Simulation summary

At the r2SCAN with the gap of HSE06, with independent particles level, orthorhombic La$_{2}$ZrO$_{5}$ (Pnma) shows a maximum principal index of refraction at λ = 532 nm of 2.00. According to r2SCAN with the gap of HSE06, with independent particles, orthorhombic LaAuO$_{3}$ (Pbcm) has a maximum principal index of refraction at λ = 532 nm of 2.53. According to r2SCAN with the gap of HSE06, with independent particles, cation-ordered wurtzite Zn$_{3}$WN$_{4}$ has a maximum principal index of refraction at λ = 532 nm of 2.65. According to r2SCAN with the gap of HSE06, with independent particles, monoclinic Ca$_{5}$Si$_{2}$N$_{6}$ (C2/m) has a maximum principal index of refraction at λ = 532 nm of 2.24.